{"compound": "CaNiBr6", "space_group": "R-3", "method": "PET-OMAD-S (machine-learned potential)", "elastic constant C44 [GPa]": 14.00, "Poisson's ratio (Hill average)": 0.371, "longitudinal speed of sound in a polycrystal [km/s]": 3.031, "transverse speed of sound in a polycrystal [km/s]": 1.373, "elastic Debye temperature [K]": 155.2}
{"compound": "Ga2AlN2P", "space_group": "P3m1", "method": "M06-SX", "density of states within about 0.2 eV of the Fermi level [states/eV per atom]": 0.027}
{"compound": "Sc4GeTe3", "space_group": "Pm-3m", "method": "MS-B86bl", "volume [Å³/atom]": 24.4}
{"compound": "PdTeO3", "space_group": "P21/m", "method": "r2SCAN+rVV10", "onset of strong absorption (10 per μm) [eV]": 2.070, "reflectance at 589 nm [%]": 25.40, "refractive index at 589 nm": 2.929, "extinction coefficient at 589 nm": 0.517, "refractive index at 193 nm": 1.931, "extinction coefficient at 193 nm": 1.369}
{"compound": "ScCoC", "space_group": "P42/mmc", "system": "spins alternating (110) planes", "method": "PBEsol", "density [g/cm³]": 5.104, "mean distance to the nearest neighbour [Å]": 1.952}
{"compound": "Ti5MoCo4", "space_group": "P4/mmm", "system": "+0.75% biaxial strain in the (001) plane", "method": "r2SCAN", "lattice constant a [Å]": 3.054, "lattice constant c [Å]": 14.59, "density [g/cm³]": 6.969, "mean distance to the nearest neighbour [Å]": 2.587, "shortest distance from Ti to its first shell of neighbours [Å]": 2.543, "longest distance from Ti to its first shell of neighbours [Å]": 3.111}
{"compound": "CuCo4NiGa2", "space_group": "R-3m", "method": "PBEsol", "volume [Å³/atom]": 11.0}
{"compound": "ordered Ba0.25Sr0.25Ca0.5Se2", "space_group": "P422", "method": "PBEsol+D3(BJ)", "electron effective mass [m_e]": 0.39}
{"compound": "Zr2InTe4", "space_group": "P2/m", "method": "HSE06", "calculated band gap [eV]": 0.00}
{"compound": "Tl2WBr6", "space_group": "Fm-3m", "system": "-3% biaxial strain in the (111) plane", "method": "vdW-DF3-opt1", "volume [Å³/atom]": 27.8}
{"compound": "ordered TiTa0.5Nb0.5CoAl5", "space_group": "I4/mmm", "method": "MACE-MPA-0 (machine-learned potential)", "remark": "without LO-TO splitting", "highest zone-center phonon [cm-1]": 379}
{"compound": "TlRbLa2O4", "space_group": "P-6m2", "system": "on the lattice of CsRbLa2O4", "method": "r2SCAN", "elastic constant C33 [GPa]": 86.87, "elastic constant C44 [GPa]": 9.28, "Poisson's ratio (Hill average)": 0.338, "longitudinal speed of sound in a polycrystal [km/s]": 3.697, "transverse speed of sound in a polycrystal [km/s]": 1.831, "elastic Debye temperature [K]": 223.8}